When LaRh2Zn5 [Immm] is calculated with PBEsol, the mean atomic volume is 17 A^3/atom.
When CaZrSiGeO7 [P1] is calculated with MACE-MPA-0 (machine-learned potential), the mean atomic volume is 13 A^3/atom.